At the DFT-PBEsol level, the solute element In at the (111)-oriented free surface of Cu in Fm$\bar{3}$m, cubic (stepped (557) surface, no reconstruction, close-packed A steps, one topmost-layer Cu in the middle of the 12.4 Å wide terrace replaced by In every 7.6 Å along the step direction) (remark: converged only to about 0.04 eV) shows a change in the work function from the clean surface's of -0.07 eV.